Simulation summary

Q: What does DFT (r2SCAN) give for Mn3Co2IrSi6 (C2/m)?
A: The mean distance from Co to its 8 nearest neighbours is 2.399 Å and the mean distance from Ir to its 8 nearest neighbours is 2.461 Å.